Simulation summary

[r2SCAN] Ga2Al2Se3S3 in Cm (remark: doubtful: it includes the strain energy of another functional's geometry): GaAlS3–GaAlSe3 mixing energy (Cm endmembers as reference) = 10.29 meV/atom